Calculated properties

At the DFT (PBEsol) level, orthorhombic SrCuO2(001) surface (t_film = 7.8 Å) shows a CBM depth below vacuum of 3.38 eV.